Computed values

We ran r²SCAN on Ti_W substitutional defect at the coincidence-site interface of tetragonal-phase WSi$_2$(110) and N-terminated TiN(111) (most stable solute position, Γ = 1/0.71 atoms/nm², 4:9 interface supercell, twisted by 0.2°, TiN lattice strained 1.2% and 0.4%) (remark: an idealized interface, with no sites tried inside the TiN) and found that its nearest N neighbor distance of the Ti solute is 1.98 Å, its nearest Si neighbor distance of the Ti solute is 2.56 Å, its Bader charge of the Ti solute is 1.64 e, its local magnetic moment of the Ti solute from Hirshfeld analysis is 0.00 Bohr magnetons and its site volume of the Ti solute from Voronoi tessellation is 13.0 Å3.